Compound & Symmetry & Case & Method & Remark & Result \\
\hline
α-cristobalite SiO$_{2}$(101) surface with 4.9 single silanol groups per nm² & - & band of the Si-O stretch of OH bonded to Si (the higher in wavenumber of 2 such; one mode per cell) at the reacting site after the step O-Ru(EtCp)* + N2H4 → O-Ru(NHNH2)* + EtCpH (earlier: Ru(EtCp)(dmpd) binds at O-H and loses dmpd as Hdmpd; dmpd = 2,4-dimethylpentadienyl), in-plane cell area of 1.6 nm² & rev-vdW-DF2 & such values missed their lab check in r2SCAN+rVV10; the product may have lower forms & harm. freq. 958 cm^-1 \\
SiMe4 adsorbed on bare β-Si3N4(0001) & - & coverage 0.67 per nm², reacted: split into SiC4H9 (on Si) and 3 × H (on N), 3 C-H bonds opened & HSE06-D3//r2SCAN+rVV10 & not checked against measurements; the surface is metastable, as it has a lower form; other products may be lower & E$_{ads}$ for reactive adsorption from the gas phase (negative if exothermic) -8.12 eV \\
a-InGaZnO$_{4}$ & - & O atom (bonded to 1 In, 1 Ga and 1 Zn; 2.23 Å from the defect) at an O vacancy with one H 4.0 Å away (charge -1; as H on metal; the missing O was bonded to 1 In, 1 Ga and 1 Zn; the metals nearest to the vacant site are Ga at 1.4 Å, In at 1.7 Å, Zn at 2.2 Å, Zn at 3.3 Å and In at 3.5 Å) & HSE06 on r2SCAN geometries & such values missed their lab check; a learned potential made the glass; metals trap two of the electrons, and in HSE06 such forms are almost never as stable as charge +1 & ¹⁷O quadrupole coupling constant (C_Q) 5.72 MHz \\
Sr-doped polar orthorhombic (Pca2_1) ZrO$_{2}$ with Sr on 3.12% of cation sites, compensating vacancies on 1.56% and uncompensated vacancies on 3.12% of the O sites & - & zero external stress, single Zr$_{31}$SrO$_{61}$ SQS cell, concerted ferroelectric switching via tetragonal geometry & HSE06 on r2SCAN+rVV10 geometries & - & calculated band-gap energy (at the transition state) 2.06 eV \\
perovskite-phase BaZrO$_{3}$ with 1 zinc substituted for zirconium and 1 oxygen vacancy for every 8 formula units & - & lowest-energy config. found, zero-stress cell, s.g. Cm, pc axes a ≤ b ≤ c, monodomain, const. strain, 0 K & PBEsol & not checked against measurements; the cell is polar, so this may be a frozen ferroelectric's response & c-axis relative permittivity between −1 and +1 MV/cm 49.4; induced polarization at 1 MV/cm in the stiffer direction along the c axis 4.23 μC/cm2; W$_{st}$ at 1 MV/cm (along c, stiffer sense) 2.09 J/cm³; field-induced polarization at 1 MV/cm along c (softer field polarity) 4.35 μC/cm2; energy storage density at 1 MV/cm in the softer direction along the c axis 2.16 J/cm³ \\
CCCHO(a) → CCCO(a) + H(a) on the Rh(100) facet & - & - & harmonic transition-state theory on RPBE//rev-vdW-DF2 & - & log10 k$_{fwd}$ (s⁻¹) at 200 °C 8.3; log10 k$_{fwd}$ (s⁻¹) at 300 °C 9.4; log10 k$_{fwd}$ (s⁻¹) at 400 °C 10.2; lg(k$_{rev}$/s⁻¹) at 300 °C, site-normalised, unit coverages 5.9 \\
reaction Si(CH3)2(N(C(CH3)(NCH(CH3)2))(CH(CH3)2))* → iPr-amd* + Si(CH3)2* on Co(0001) & - & iPr-amd: N,N'-diisopropylacetamidinate & harmonic transition-state theory on rev-vdW-DF2 & this method missed its lab check on barriers & log10 k$_{fwd}$ (s⁻¹) at 200 °C 6.2; log10 k$_{fwd}$ (s⁻¹) at 300 °C 7.4; log10 k$_{fwd}$ (s⁻¹) at 400 °C 8.2; lg(k$_{rev}$/s⁻¹) at 300 °C, site-normalised, unit coverages 3.0 \\
oxygen vacancy with an added sulfur atom near the interface of amorphous Al$_{2}$O$_{3}$ deposited on β-Ga$_{2}$O$_{3}$($\bar{2}$01) & - & d$_{int}$ = 1.1 Å (in a-Al$_{2}$O$_{3}$, from interface #1) & HISS & one site in one model; includes a wider rearrangement of the stack; the same calculation in HSE06 missed its lab check & thermodynamic transition level ε(+2/0) relative to the β-Ga$_{2}$O$_{3}$ VBM 2.72 eV \\
SiO$_{2}$/4H-SiC structure (polar faces) after nitridation & - & C atom (bonded to 2 H at 1.09 Å and 2 Si at 1.93 to 1.97 Å; bonded to the added H; 1.3 Å into the amorphous SiO2 from the interface at the Si face (0001) of 4H-SiC) at interstitial H (charge 0; spin moment 1 μB; 1.5 Å into the amorphous SiO2 from the interface at the Si face (0001) of 4H-SiC) in a stack & PBEsol ΔSCF on HSE06 geometries & atoms' shifts narrowly missed their lab check; one small model of the interface; includes a wider rearrangement of the stack; atoms move off their sites; includes this model's interface dipole & initial-state contribution to the C 1s core-level shift relative to the mean line position inside defect-free 4H-SiC -0.25 eV; screening contribution to the C 1s binding-energy shift, referenced to the average peak position inside the 4H-SiC without the defect 0.62 eV \\
H$_{2}$ at Ni-terminated Ni$_{2}$Si(100) (δ phase, b < a < c axis convention) precovered by 11.5 H per nm² & - & in-plane cell area 1.05 nm² & r2SCAN+rVV10//rev-vdW-DF2 & the same calculation in rev-vdW-DF2 missed its lab check on clean surfaces & ΔE$_{ads}$ (negative for stable adsorption) -0.41 eV; ΔΔE_ads vs. clean surface (positive = weaker binding) 0.32 eV \\
product complex of the gas-phase abstraction Sb(N(CH3)2)3 + O → Sb(CH3NCH2)(N(CH3)2)2 + OH & - & triplet state & ωB97M-V//ωB97X-D3(BJ) & not checked against measurements & enthalpy relative to the separated reactants at 298 K -215.4 kJ mol⁻¹ \\
Mg,Ta:HfO$_{2}$, orthorhombic Pbcn, 3.12% Mg + 6.25% Ta on cation sites & - & stress-free, Hf$_{29}$Ta$_{2}$MgO$_{64}$ SQS supercell, one configuration & r2SCAN+rVV10 & - & effective CN of Ta 5.7; average bond distance of Ta to its bonded neighbors 1.986 Å; effective CN of Hf 5.8; average bond distance of Hf to its bonded neighbors 2.078 Å; effective CN of Mg 5.9; average bond distance of Mg to its bonded neighbors 2.100 Å \\
amorphous HfO2 on amorphous In2O3 & - & O atom (bonded to 1 H at 0.98 Å and 3 In at 2.19 to 2.28 Å; bonded to the added H; 3.1 Å into the amorphous In2O3 from the interface) at an In vacancy with added 3 H (charge +6; 3.0 Å into the amorphous In2O3 from the interface) in a stack & PBEsol ΔSCF on HSE06 geometries & atoms' shifts narrowly missed their lab check; one small model of the interface; includes a wider rearrangement of the stack; an unsure alignment & O 1s chemical shift from the average binding energy in the bulk-like region of the amorphous In$_{2}$O$_{3}$ in the absence of the defect 2.21 eV; initial-state term of the O 1s XPS chemical shift, measured from the mean peak position within the amorphous In$_{2}$O$_{3}$ layer of the model without the defect 1.45 eV; total minus initial-state O 1s BE shift, both measured from the mean line inside the amorphous In$_{2}$O$_{3}$ with the defect absent 0.76 eV \\
decomposition of surface-bound CH$_{3}$CH$_{2}$I to surface-bound CH$_{3}$CHI and H on Ir(111) with 7.8 coadsorbed CO per nm² & - & in-plane cell area 1.03 nm² & harmonic transition-state theory on optB88-vdW//rev-vdW-DF2 & the same calculation in rev-vdW-DF2 missed its lab check on clean surfaces' barriers; the layer rearranges into a higher form than its reference, and a lower one may exist; the barrier may be too high, as the path starts above the reactants' lowest state & log10 k$_{fwd}$ (s⁻¹) at 200 °C -4.1; log10 k$_{fwd}$ (s⁻¹) at 300 °C -1.2; log10 k$_{fwd}$ (s⁻¹) at 400 °C 0.8 \\
lead zirconate titanate 50/50 & R3m & gallium replacing titanium & DD-RSH-CAM & a lower state may be missing; a further charge may be stable; this method missed its lab check & highest stable charge state 3 e \\
ZrN & Fm-3m & P migration by the interstitial mechanism, at rest P takes a site of N and pushes that atom out, at the highest saddle for diffusion in three dimensions, P next to 2 N and 2 Zr & r²SCAN & - & shortest P-N interatomic distance 1.88 Å; shortest P-Zr interatomic distance 2.24 Å; separation of the phosphorus atom from the closest ideal P-neighboring nitrogen lattice site 1.62 Å; P hop length 3.44 Å \\
the intermediate in the aqueous cleavage of the Si-O bond of Si(SiH3)3-OH (a cluster model of silicon) by water & - & 3 further explicit waters, in pure water, associative path; at this point: adduct & B3LYP-D4/C-PCM & - & internuclear distance of the scissile Si–O bond to the leaving group 1.732 Å \\
tetragonal SrTiO3 & I4/mcm & vacancy of Ti, net spin 0 μB at charge 0 and 1 μB at charge -1, in a metastable form at charge 0 & DD-r2SCAN & a lower electronic state was found; one charge is never the lowest (negative U); one charge would lose its carrier to a band; depends on the cell's size; may include a distortion of the host itself; such values missed their lab check & luminescence band width at 0 K for capture of an electron by the defect with charge 0 0.49 eV \\
YF$_{3}$ (bulk) & Pnma & etch reaction YF3(s) + 2 CH3OH(g) → YF(OCH3)2(g) + 2 HF(g) & HSE06-D3(BJ)//r2SCAN+rVV10 & only r2SCAN+rVV10 has a lab check's verdict & overall reaction energy, normalized per atom removed 5.57 eV \\
Ru(chd)(CO)3 adsorbed on Ru(10-15) precovered with 5.9 CO per nm² & - & 1.69 nm² cell, chd: 1,3-cyclohexadiene & optB88-vdW//rev-vdW-DF2 & the same calculation in rev-vdW-DF2 missed its lab check on clean surfaces; an adsorbed state may be short-lived; it may split as it lands; it binds differently on the clean surface & ΔΔE_ads vs. clean surface (positive = weaker binding) 0.51 eV \\
a-GaZnO (Ga:Zn = 1:1) & - & O atom (bonded to 2 Ga and 1 Zn; 3.61 Å from the defect) at an O vacancy (charge +2; the missing O was bonded to 2 Ga and 1 Zn; nearest metals Ga at 1.6 Å, Ga at 2.0 Å, Zn at 2.0 Å, Zn at 3.0 Å and Zn at 3.4 Å) & r²SCAN & such values missed their lab check; a learned potential made the glass; includes a lasting rearrangement of the glass & ¹⁷O quadrupole coupling constant (C_Q) 5.57 MHz; electric-field-gradient (EFG) asymmetry η 0.60 \\
Sn replacing Ga near the interface of an amorphous Al$_{2}$O$_{3}$ layer on amorphous InGa$_{3}$Zn$_{2}$O$_{8}$ & - & 0.7 Å into the amorphous InGa3Zn2O8 from interface 1, at a site bonded to 4 O, Fermi level at the VBM of amorphous InGa3Zn2O8, against grey Sn and α-Ga & HSE06 & one site in one model; a hybrid's energy for a metal is a doubtful reference; not checked against measurements & defect formation energy in charge state +1 -1.30 eV; defect formation energy in charge state 0 2.04 eV \\
AlP (F-43m) with Sn on 3.12% of the Al sites (7.6×10²⁰ cm⁻³) & - & periodic array of neutral dopants, at the undoped r2SCAN lattice, no spin-orbit coupling & HSE06 on r2SCAN geometries & not checked against measurements & mean energy of the Sn s level in the conduction band (above the valence band edge) 3.17 eV; bottom of the Sn s level in the conduction band (above the valence band edge) 3.17 eV; top of the Sn s level in the conduction band (above the valence band edge) 3.17 eV; filling of the Sn s level in the conduction band 0.0 %; share on Sn of the Sn s level in the conduction band 27 % \\
a-InGaZnO (In:Ga:Zn = 2:1:1) & - & In atom (bonded to 6 O; 3.28 Å from the defect) at an O vacancy holding one H (charge -1; as H on metal; the missing O was bonded to 1 In, 1 Ga and 1 Zn; nearest metals Ga at 1.5 Å, In at 1.9 Å, Zn at 2.4 Å, Ga at 3.4 Å and Ga at 3.6 Å) & r²SCAN & not checked against measurements; a learned potential made the glass; it may ionize in a larger cell; metals trap two of the electrons, and in HSE06 such forms are almost never as stable as charge +1; without the cell's charged background, about 0.2 eV higher per unit of positive charge; with the core hole its sign may differ & initial-state In 1s core-level binding energy shift relative to the In average in the defect-free film 0.48 eV; ΔE$_{B}$(In 1s, initial state) with respect to the same site in the defect-free cell 0.02 eV \\
S absorbed interstitially just under the Sc-terminated ScSi(010) surface & - & cell axes with c < a < b, S density 1.7 nm⁻², best site 2.15 to 4.3 Å into the slab & r2SCAN+rVV10 on rescaled rev-vdW-DF2 geometries & the same calculation in rev-vdW-DF2 missed its lab check on pure metals; metastable, as a structure with a displaced host atom lies over 1 eV lower & absorption energy E$_{abs}$ (S from gaseous H$_{2}$S minus H$_{2}$, negative values exothermic) 0.50 eV; energy relative to adsorbed S 2.79 eV \\
ZnF$_{2}$ surface with (110) orientation & - & reaction Zn* + 2 F* + 2 N2H4(g) → Zn vacancy + ZnF2(N2H4)2(g) at a top Zn atom (originally bonded to 5 F), surface area of 1.65 nm² per cell & RPBE//r2SCAN+rVV10 & not checked against measurements & overall reaction energy, normalized per atom removed 0.52 eV \\
gas-phase formation of GaH$_{3}$ and HF from GaH$_{2}$F and H$_{2}$ by protonolysis & - & - & PW6B95-D3(BJ)//ωB97X-D3(BJ) & - & Δ$_{r}$H(298 K) 93.1 kJ mol⁻¹ \\
a shorted capacitor of polar (Pca21) Hf0.5Zr0.5O2 (001) between O-ended IrO2(100) electrodes & - & 8 cation planes thick, ordered alloy, rutile IrO2 strained to fit the film, abrupt single-domain model, polarization counted from cubic fluorite, with 1/2 O added for each outermost cation at its top interface, polarized toward the top interface & PBEsol with a finer k-mesh on r2SCAN+rVV10 geometries & the same calculation in HSE06 missed its lab check; an electrode reconstructed & φ$_{Bn}$ at the interface where P points from the electrode into the film 3.20 eV; Schottky barrier for electrons Φ$_{Bn}$ (P toward the contact) 3.88 eV; p-type Schottky barrier with polarisation pointing away from the interface 0.88 eV; hole barrier Φ$_{h}$ at the interface with positive bound polarization charge 0.20 eV \\
a free-standing (101) film of 8 cation layers cut from polar orthorhombic (Pca21) Hf0.5Zr0.5O2 & - & polar axis c, Hf and Zr in alternate planes, with 3 HCl taken up on each face per 37 Å² cell & one-shot HSE06 on r2SCAN+rVV10 orbitals and geometries & not checked against measurements; the bare film is only metastable; it may have no barrier to the lower form; sensitive to the arrangement of H; only metastable & ionisation energy minus that of the adsorbate-free film (taken from the bulk valence band edge, mean of both sides) 2.11 eV \\
the reaction Al(C2H5)Cl* → AlCl* + C2H5* on Al/Cu-terminated θ-CuAl2(101) & - & - & r2SCAN+rVV10//rev-vdW-DF2 & this method puts whole depositions too far uphill & reaction energy E$_{rxn}$, non-interacting separate adsorbates -0.04 eV \\
reaction AlCpI* → AlI* + (Cp)* on Al-terminated D023-ZrAl3(110) & - & - & rev-vdW-DF2 & this method missed its lab check & activation energy from the adsorbed reactant 0.34 eV \\
Ti-doped polar orthorhombic Hf$_{0.5}$Zr$_{0.5}$O$_{2}$ (Pca2₁) with Ti on 12.5% of cation sites & - & film orientation (111), biaxial strain -2%, one Hf$_{14}$Zr$_{14}$Ti$_{4}$O$_{64}$ SQS, switching path: uniform, via Pbcm, oxygen through the cation planes & r2SCAN+rVV10 & not checked against measurements & ΔE$_{sw}$ (switching barrier) 101.7 meV per formula unit; energy of the switched state referenced to the as-built state, dopants staying on the same sites -2.2 meV per formula unit; c-axis spontaneous polarization, half the polarization change on switching 66.0 μC/cm2; out-of-plane spontaneous polarization 39.4 μC/cm2 \\